## HfN (Fm-3m), cleavage fracture on (100) planes, cleavage across an interplanar gap of 2.26 Å, exposing Hf and N atoms on each side
DFT-r2SCAN results
tensile stress across the cleavage plane when rigidly opened by 1.4 Å: 6.22 GPa
tensile stress across the cleavage plane when rigidly opened by 1.9 Å: 3.18 GPa
tensile stress across the cleavage plane when rigidly opened by 2.6 Å: 2.37 GPa
tensile stress across the cleavage plane when rigidly opened by 3.6 Å: 1.72 GPa

## Co (P63/mmc), (0001) cleavage through a layer of interstitial N, N areal density 4.78 nm⁻², i.e. 1 per 4 in-plane primitive cells, uncharged cell, interlayer spacing 1.98 Å at the cut
DFT-PBEsol results
tensile stress across the cleavage plane when rigidly opened by 0.25 Å: 31.8 GPa
tensile stress across the cleavage plane when rigidly opened by 0.45 Å: 38.6 GPa
tensile stress across the cleavage plane when rigidly opened by 0.49 Å: 38.6 GPa
tensile stress across the cleavage plane when rigidly opened by 0.65 Å: 36.7 GPa
tensile stress across the cleavage plane when rigidly opened by 0.9 Å: 29.9 GPa
tensile stress across the cleavage plane when rigidly opened by 1.4 Å: 14.7 GPa

## MoSi2 (I4/mmm), cleavage fracture on (100) planes, C11b phase, cleavage at an interlayer spacing of 1.60 Å, mixed Mo/Si termination on both faces
DFT-r2SCAN results
tensile stress across the cleavage plane when rigidly opened by 1.4 Å: 19.2 GPa
tensile stress across the cleavage plane when rigidly opened by 1.9 Å: 10.0 GPa
tensile stress across the cleavage plane when rigidly opened by 2.6 Å: 4.28 GPa
tensile stress across the cleavage plane when rigidly opened by 3.6 Å: 1.28 GPa

## MgF2 (P42/mnm), cleavage on the (110) plane, rutile-type structure, cut between atomic planes 0.69 Å apart, with F outermost on both sides
DFT-r2SCAN results
tensile stress across the cleavage plane when rigidly opened by 0.15 Å: 10.7 GPa
tensile stress across the cleavage plane when rigidly opened by 0.3 Å: 14.4 GPa
tensile stress across the cleavage plane when rigidly opened by 0.4 Å: 14.9 GPa
tensile stress across the cleavage plane when rigidly opened by 0.45 Å: 14.8 GPa
tensile stress across the cleavage plane when rigidly opened by 0.6 Å: 13.9 GPa
tensile stress across the cleavage plane when rigidly opened by 0.8 Å: 11.7 GPa